Ru(0001) with one hcp-bound O atom per four top-layer Ru atoms (2×2 periodicity), surface Ru atom (bonded to O and 9 Ru, and to Cl of the adsorbate; 1.1 Å below the adsorbate-free surface's top heavy atom; one of 2 alike) beside reacted SOCl2 (split into OS (on Ru) and 2 × Cl (on Ru)), adsorbed at an areal density of 0.99/nm² by PBEsol ΔSCF on r²SCAN+rVV10 geometries (remark: other products may be lower) => Fermi-referenced Ru 3d5/2 XPS binding energy calibrated to a single measured peak 280.12 eV, Ru 3d5/2 binding energy shift relative to the substrate peak 0.13 eV
bare RuAl(110), surface Ru atom (bonded to 6 Al and 4 Ru, and to O of the adsorbate; 0.1 Å above the adsorbate-free surface's top heavy atom) beside intact adsorbed MeOH, coverage 1.00 per nm² by PBEsol ΔSCF on r²SCAN+rVV10 geometries (remark: its lab check passed, but had no case like this; its calibration, in a metal, may not carry over) => Fermi-referenced Ru 3d5/2 XPS binding energy calibrated to a single measured peak 278.83 eV